Simulation summary

rVV10 gives C6H12N2O4Sn (space group C2/c) an avg. 1NN shell distance (O site) of 1.302 Å.
PET-OMat-S (machine-learned potential) predicts that Al₂CuCo (space group P4/mmm) has a Voigt–Reuss–Hill shear modulus of 66.29 GPa, a modulus of elasticity (Hill average) of 171.8 GPa, an elastic constant C11 of 192.7 GPa, an elastic constant C12 of 115.9 GPa, an elastic constant C13 of 120.9 GPa and an elastic constant C33 of 164.1 GPa.